First-principles data

MgCdO2 (space group R-3m), interstitial Na
functional: DFT (r2SCAN)
Na-induced change in net cell magnetic moment (one atom added): 0.00 μ_B